Calculated properties

Within HSE06 hybrid DFT, monoclinic GaBiS3 [P21/m] is found to have an atomic volume of 24.3 Å^3/atom. tetragonal LaCu2GeSi [I4mm] was studied in vdW-DF3-opt2, where its atomic volume equals 17.4 Å^3/atom. Within optPBE-vdW, HgCdSeTe [I212121] is found to have an atomic volume of 33.8 Å^3/atom. Within SevenNet-0 (machine-learned potential), orthorhombic IrAsTe [Pmn21] (-1% biaxial strain in the (100) plane) is found to have an atomic volume of 21.0 Å^3/atom. Within r2SCAN meta-GGA, monoclinic Ga2Al3O8 [C2/m] is found to have an atomic volume of 9.7 Å^3/atom. Within MS2, half-Heusler ScPdBi is found to have an atomic volume of 22.3 Å^3/atom. Within PET-OMat-S (machine-learned potential), TiWCu2Ge4 [P4mm] is found to have an atomic volume of 15.0 Å^3/atom. Within DFT (PBEsol), monoclinic ordered Ba0.2Ca0.8Te [C2/m] (-1.5% biaxial strain in the (001) plane) is found to have an atomic volume of 32.5 Å^3/atom. rhombohedral Hf2InO [R3m] was studied in r2SCAN meta-GGA, where its atomic volume equals 16.7 Å^3/atom. L21 NbCo2Al (+1.6% biaxial strain in the (001) plane) was studied in MACE-MPA-0 (machine-learned potential), where its atomic volume equals 13.1 Å^3/atom. Mg2LiTlSe4 [Cm] was studied in MACE-MPA-0 (machine-learned potential), where its atomic volume equals 27.9 Å^3/atom. IrRhIn2 [Fm-3m] was studied in BEEF-vdW, where its atomic volume equals 17.4 Å^3/atom.